First-principles data

We ran HSE06+D3(BJ) on neutral Bi$_{\mathrm{Se}}$ (next to 6 Ba) in trigonal Ba$_{2}$Bi$_{2}$Se$_{5}$ [P$\bar{3}$m1] (36-site supercell, all Δμ = 0 relative to the elemental phases) (remark: doubtful: it includes the strain energy of another functional's geometry) and found that its defect formation enthalpy ΔH$_{f}$ is 3.99 eV. When the (100) facet of tetragonal Cr$_{3}$Rh$_{4}$ [I4/mmm] (3.9 Å thick) is calculated with HSE, the calculated bandgap energy is 0.00 eV. When the (100) facet of tetragonal AgCd$_{2}$AlO$_{4}$ [I$\bar{4}$2m] (7.6 Å thick) is calculated with HSE12s, the calculated bandgap energy is 1.80 eV. When the (11$\bar{2}$0) facet of rhombohedral Ta$_{2}$AlC [R3m] (4.6 Å thick) is calculated with GGA-PBEsol, the workfunction is 3.87 eV.